First-principles data

atomic O adsorbed on Ru(0001) precovered with 1.9 (Cp) per nm² (1.59 nm² cell) was studied in rev-vdW-DF2 (remark: this method missed its lab check on clean surfaces), where its formation energy (against H2O(g) and H2(g)) equals -0.57 eV.

Within RPBE//rev-vdW-DF2, Hf(NH) adsorbed on the Hf/N-terminated HfN(100) surface (remark: the same calculation in rev-vdW-DF2 missed its lab check; the program warned about an electronic state) is found to have a formation energy (against Hf(s), NH3(g) and H2(g)) of 0.52 eV.

O interstitial in 2:1:2 (In:Ga:Zn) amorphous In-Ga-Zn oxide (at a site where it rests at charge 0 as a peroxide ion, with O bonded to Ga at 1.98 Å, In at 2.24 Å, and O bonded to Zn at 1.95 Å, Zn at 1.99 Å, Fermi level at the conduction band minimum, against ½O2) was studied in DFT-r2SCAN (remark: a learned potential made the glass; not checked against measurements, and a related check on crystals missed; a single hole may be bound too weakly; one site in one model; a lower form of another sort isn't counted; the holes would rather be in the valence band), where its formation energy (charge -1) equals 0.46 eV.

Within r²SCAN+rVV10//rev-vdW-DF2, CCN adsorbate on CoSi$_{2}$(111), Si-terminated (remark: the same calculation in rev-vdW-DF2 missed its lab check) is found to have a formation energy (against CH4(g), NH3(g) and H2(g)) of 5.04 eV.